First-principles data

At the DFT-LDA level, GaNbO4 [Pnc2] (remark: doubtful: it includes the strain energy of another functional's geometry) shows an E_form of -2.69 eV per atom. According to HSE06 hybrid DFT, AuCuRb2I2Br4 [Fmmm] has an E_form of -0.97 eV per atom. According to AM05, ZnGeSbP [I2_12_12_1] (remark: doubtful: it includes the strain energy of another functional's geometry) has an E_form of -0.03 eV per atom. At the r2SCAN meta-GGA level, LaHO2 [P2_1/m] shows an E_form of -2.83 eV per atom.